ωB97M-V/SMD//B3LYP-D4 predicts that the second intermediate in the aqueous cleavage of the Si-N bond of Si(NHSiH3)(NH2)2-NHSiH3 (a cluster model of silicon nitride) by HF with HCl (3 further explicit waters, etchant at 1 mol/L, its parts already together, associative path; at this point: adduct) has a WBI of the Si–N bond to the leaving group of 0.65, a central Si atomic charge (IAO) of 1.75 e and an IAO charge q(N) of the leaving atom of -1.15 e.

RPBE on rescaled r2SCAN geometries gives O trapped at a vacancy of C in Ta2C in P-3m1 (O next to 6 Ta, including the vacancy's formation, O taken from H2O with release of H2, removed C referred to the pure element) (remark: not checked against measurements) an energy of solution ΔE_sol (ZPE not included) of 1.63 eV and a zero-point-corrected dissolution energy (zero-point term from r²SCAN) of 1.41 eV.